Calculated properties

According to r²SCAN+rVV10, the reaction O(surface) + 2 HF(g) → 2 F(surface) + H2O(g) on initially bare amorphous HfO2 slab with 5.0 O/nm² removed and 2 F added in place of each (surface unit cell of 1.20 nm²) (remark: not checked against measurements; a rebuilt layer, which a real surface needn't reach; one patch of a glass that a learned potential made) has an integral reaction energy at this coverage, averaged from zero coverage of -2.17 eV and an average ΔE of reaction over the coverage range from 2.5 per nm² to the present coverage of -1.86 eV.
According to RPBE//r²SCAN+rVV10, the reaction H(g) → H(surface) on Cu(110) surface carrying 5.6 adsorbed hydrogen atoms per nm², with no termination before adsorption (surface unit cell of 0.72 nm²) (remark: r2SCAN+rVV10 missed its lab check) has an integral reaction energy at this coverage, averaged from zero coverage of -2.30 eV.
At the HSE06//r²SCAN+rVV10 level, the reaction NH3(g) → N(surface) + 3/2 H2(g) on initially bare Ge(100), with buckled dimers (p(2×2)), after adsorbing 3.1 N per nm² (1.28 nm² cell) (remark: r2SCAN+rVV10 missed its lab check on metals; a rebuilt layer, which a real surface needn't reach) shows an integral reaction energy at this coverage, averaged from zero coverage of 1.44 eV.
According to HSE06//r²SCAN+rVV10, the reaction O(surface) + H2S(g) → S(surface) + H2O(g) on rearranged form of bare β-Ga2O3(010), after replacing 2.9 O per nm² by S (surface unit cell of 1.37 nm²) (remark: not checked against measurements) has an integral reaction energy at this coverage, averaged from zero coverage of -1.28 eV and an average ΔE of reaction over the coverage range from 0.7 per nm² to the present coverage of -1.25 eV.
At the RPBE//r²SCAN+rVV10 level, the reaction O(surface) + 1/2 S2(g) → S(surface) + 1/2 O2(g) on InGaZnO4 (amorphous, initially bare) after O → S substitution at 12.0 nm⁻² (surface unit cell of 1.16 nm²) (remark: not checked against measurements; a rebuilt layer, which a real surface needn't reach; one patch of a glass that a learned potential made; the slab may be too thin) shows an integral reaction energy at this coverage, averaged from zero coverage of 0.85 eV.
At the r²SCAN+rVV10 level, the reaction Br(g) → Br(surface) on Ru(0001) surface carrying 11.9 adsorbed bromine atoms per nm², with no termination before adsorption (surface unit cell of 0.76 nm²) (remark: this method missed its lab check; a rebuilt layer, which a real surface needn't reach) shows an integral reaction energy at this coverage, averaged from zero coverage of -2.78 eV.
At the rev-vdW-DF2//r²SCAN+rVV10 level, the reaction Cl(surface) + 1/2 F2(g) → F(surface) + 1/2 Cl2(g) on Si(111), with one Cl on each top Si atom, after replacing 5.2 Cl per nm² by F (1.15 nm² cell) (remark: r2SCAN+rVV10 missed its lab check on metals) shows an integral reaction energy at this coverage, averaged from zero coverage of -1.98 eV.
At the RPBE//r²SCAN+rVV10 level, the reaction N(g) → N(surface) on Al(110) surface carrying 17.8 adsorbed nitrogen atoms per nm², with no termination before adsorption (surface unit cell of 0.90 nm²) (remark: r2SCAN+rVV10 missed its lab check; a rebuilt layer, which a real surface needn't reach) shows an integral reaction energy at this coverage, averaged from zero coverage of -6.73 eV.